Simulation summary

Task: estimate the r2SCAN result for Lu2(BO3)F3 (R32, no. 155).
Answer: calculated band gap 6.21 eV

Q: What does HSE06 give for TlCuBe2Te4 (I-4, no. 82)?
A: The calculated band gap is 0.74 eV.

Task: estimate the HSE06 result for Tl2CuScCl6 (Fm-3m, no. 225).
Answer: calculated band gap 3.50 eV

Task: estimate the HSE06 result for TaO(PO4) (tantalum oxide phosphate) (Imm2, no. 44).
Answer: calculated band gap 5.16 eV

Q: What does HSE06 give for CaC2O2N2 (R3c)?
A: The calculated band gap is 5.42 eV.

Q: What does HSE06 give for LaTeCl (P4/nmm)?
A: The calculated band gap is 1.20 eV.

Q: What does HSE06 give for CdGaPS (Pmn21)?
A: The calculated band gap is 1.95 eV.

Task: estimate the HSE06 result for Li3TiSbO6 (C2).
Answer: calculated band gap 4.66 eV

Q: What does HSE06 give for SbO2 (antimony dioxide) (Pnna, no. 52)?
A: The calculated band gap is 3.37 eV.
Experimentally, SbO2 (phase not stated) has an optical gap of 2.95 eV (UV spectroscopy).

Task: estimate the vdW-DF-cx result for LiBe2H3I2 (P321, no. 150).
Answer: calculated band gap 3.66 eV

Task: estimate the HSE06 result for K3NaP2O6F2 (P-3m1, no. 164).
Answer: calculated band gap 6.62 eV

Task: estimate the r2SCAN result for CuSi2P3 (Imm2).
Answer: calculated band gap 0.00 eV

Q: What does HSE06 give for LiBa2CuAs2 (P-6m2, no. 187)?
A: The calculated band gap is 0.94 eV.

Task: estimate the HSE06 result for Hg3Te2O4F4 (P-1, no. 2).
Answer: calculated band gap 4.20 eV

Task: estimate the r2SCAN+rVV10 result for PbSnCl4 (P2/m).
Answer: calculated band gap 2.42 eV

Q: What does HSE06 give for Ga3IrSeS2 (Cm, no. 8)?
A: The calculated band gap is 2.38 eV.

Q: What does HSE06 give for HfOS (hafnium oxysulfide) (P213, no. 198)?
A: The calculated band gap is 4.01 eV.

Q: What does r2SCAN give for PtZnGe (Pnma, no. 62)?
A: The calculated band gap is 0.00 eV.

Q: What does GW (G₀W₀@r2SCAN) give for LiMgH3 (R3, no. 146)?
A: The calculated band gap is 5.67 eV.

Task: estimate the HSE06+D3 result for Sr3Pb5TeBr14 (Cm, no. 8).
Answer: calculated band gap 2.60 eV

Task: estimate the HSE06 result for Cu2SiSe3 (Cc, no. 9).
Answer: calculated band gap 1.40 eV

Q: What does HSE06 give for CsCd4As2I3 (P-4m2, no. 115)?
A: The calculated band gap is 1.73 eV.

Q: What does GW (G₀W₀@r2SCAN) give for SrMgH2F2 (Cmc21, no. 36) (start: r²SCAN)?
A: The calculated band gap is 6.66 eV.

Q: What does r2SCAN+rVV10 give for NaMgAs (P63mc, no. 186)?
A: The calculated band gap is 1.33 eV.